[vdW-DF-cx] O4 Sb1 Sc1 (I4_1md), neutral Sb vacancy (VSb), supercell size: 24 atoms, reference: pure elements (remark: doubtful: it includes the strain energy of another functional's geometry): E_f = 11.83 eV
[LDA] Ba5Sr4Mg (P4/mmm), (110) surface, 9.2 Å film (remark: doubtful: it includes the strain energy of another functional's geometry): surface energy per unit area = 0.55 J/m2
[AM05] In1 S2 Sc4 (Cmcm): average DOS within approximately ±0.4 eV of the Fermi level = 0.648 states/eV per atom
[rev-vdW-DF2] CaAu2Si2 (I4/mmm), neutral Au vacancy, 25-atom cell, from the pure elements (remark: doubtful: it includes the strain energy of another functional's geometry): E_f = 0.95 eV
[r2SCAN-L] Pt1 S1 (P4_2/mmc), substitutional Be impurity at the Pt site (BePt), 1/16 substitution (remark: doubtful: it includes the strain energy of another functional's geometry): substitutional energy = -0.15 eV
[r2SCAN+SOC] Ca5 La1 N4 (C2/m), (0 1 0) surface, 3.6 Å thick film (remark: doubtful: it includes the strain energy of another functional's geometry): surface energy per unit area = 0.83 J/m2
[r2SCAN] Al3 Ti4 (P6_3/m), (0001) surface, 9.0 Å thick film: average nearest-neighbor distance ⟨dNN⟩ = 2.721 Å, film thickness (nucleus to nucleus) = 6.826 Å, shortest interatomic contact = 2.676 Å
[HSE06] Al1 Pd2 Sb1 Zr2 (I-42d) (remark: doubtful: it includes the strain energy of another functional's geometry): formation enthalpy = -0.95 eV per atom